{"compound": "clean α-Al2O3(0001) slab", "system": "surface Al atom (bonded to 3 O, and to N of the adsorbate; 0.3 Å above the adsorbate-free surface's top heavy atom; one of 3 alike) beside intact adsorbed Zr(NEtMe)4, at a coverage of 0.73/nm²", "method": "PBEsol ΔSCF on r2SCAN+rVV10 geometries", "remark": "its lab check passed, but had no case like this; its calibration, in a metal, may not carry over", "core-level Al 2p3/2 binding energy (from the vacuum level of the adsorbate-free surface, calibrated to one measured line) [eV]": 77.88}